Cu$_3$Mn$_3$As$_2$N [P$\bar{6}$2m]
functional: r²SCAN
total magnetic moment per atom: 0.00 μB per atom

MnBiSr$_3$F$_5$ [P4/nmm]
functional: r²SCAN
total magnetic moment per atom: 0.00 μB per atom

Rb2SnI4Cl2 [I4/mmm]
functional: r²SCAN
total magnetic moment per atom: 0.00 μB per atom

BeO [Cmc21]
functional: HSE
total magnetic moment per atom: 0.00 μB per atom

Mn$_3$F$_7$ [P$\bar{1}$]
functional: r2SCAN+U
total magnetic moment per atom: 0.00 μB per atom

Au$_2$Cu$_2$Pt [I4/mmm]
functional: r²SCAN
total magnetic moment per atom: 0.00 μB per atom

ReV$_3$B$_4$ [Pmm2]
functional: r²SCAN
total magnetic moment per atom: 0.00 μB per atom

La(CN2)F [P21/m]
functional: r2SCAN+rVV10
total magnetic moment per atom: 0.00 μB per atom

MnKCl$_2$F$_2$ [P4/mmm]
functional: r2SCAN+U
total magnetic moment per atom: 0.67 μB per atom

Ag2Se [F-43m]
functional: GGA-PBE
total magnetic moment per atom: 0.00 μB per atom

Al$_3$Zr$_2$C$_4$ [P6$_3$/mmc]
functional: r²SCAN
total magnetic moment per atom: 0.00 μB per atom

α-caesium perrhenate [I4$_1$/amd]
functional: r²SCAN
total magnetic moment per atom: 0.00 μB per atom

K2PbMnSe4 [I-42m]
functional: r²SCAN
total magnetic moment per atom: 0.00 μB per atom

MgCuKSe$_2$ [I$\bar{4}$m2]
functional: r²SCAN
total magnetic moment per atom: 0.00 μB per atom

Co$_4$Fe$_2$MnTi [I4/mmm]
functional: r²SCAN
total magnetic moment per atom: 1.85 μB per atom

BiScB$_2$O$_6$ [R32]
functional: HSE
total magnetic moment per atom: 0.00 μB per atom